DFT results

## Pb7SnS8 [P4/mmm], P-for-S substitution (site 3 of 4), substituted fraction x = 1/16
AM05 results
calculated E_LUMO − E_HOMO: 0.000 eV

## Cs2UO2Cl4 [C2/m], N substituting for O, 25% N
HSE06 results
calculated E_LUMO − E_HOMO: 2.003 eV
total spin magnetic moment of the cell: 1 μB
largest local magnetic moment (spin contribution): 0.588 μB

## zirconium orthogermanate [C2/c], Fe-for-Zr substitution, substituted fraction x = 1/4
DD-RSH-CAM results
calculated E_LUMO − E_HOMO: 0.601 eV
total spin magnetic moment of the cell: 4 μB
largest local magnetic moment (spin contribution): 4.432 μB

## SnGe2Si5 [Pm], P-for-Ge substitution (next to 3 Si and 1 Sn), substituted fraction x = 1/8
GGA-PBEsol results
calculated E_LUMO − E_HOMO: 0.000 eV

## TiIrZnGa [F-43m], Sn-for-Ga substitution, substituted fraction x = 1/8
DD-r2SCANH results
calculated E_LUMO − E_HOMO: 0.000 eV

## pyrite-type PdN2 [Pa-3], Y substituting for Pd, 12.5% Y
mBJ results
calculated E_LUMO − E_HOMO: 0.000 eV

## RbKAuSb [Amm2], Si-for-Sb substitution (10-fold site), substituted fraction x = 1/8
HSE12 results
calculated E_LUMO − E_HOMO: 0.938 eV
total spin magnetic moment of the cell: 1 μB
largest local magnetic moment (spin contribution): 0.214 μB

## Cd5ZnS5Te [P3m1], neutral Cd vacancy defect (site 5 of 5), 36-atom supercell
B3PW91 results
calculated E_LUMO − E_HOMO: 0.000 eV

## Ti6Ga2O [Fm-3m], neutral Ga vacancy defect, 36-atom supercell
HSE06 results
remark: doubtful: the moment doesn't fit the electron count, so bands are partly filled on this k-mesh
calculated E_LUMO − E_HOMO: 0.000 eV
total spin magnetic moment of the cell: 1.5 μB
largest local magnetic moment (spin contribution): 0.086 μB

## GeBi2Te4 [R-3m], Si-for-Te substitution (3-fold site), 25% Si-doped
SCAN+rVV10 results
calculated E_LUMO − E_HOMO: 0.000 eV

## mercury(II) sulfide [P42/mnm], In-for-Hg substitution, substituted fraction x = 1/16
GGA-PBEsol results
calculated E_LUMO − E_HOMO: 0.000 eV

## MgCu2GeTe4 [I-42m]
HSE06 results
calculated E_LUMO − E_HOMO: 0.976 eV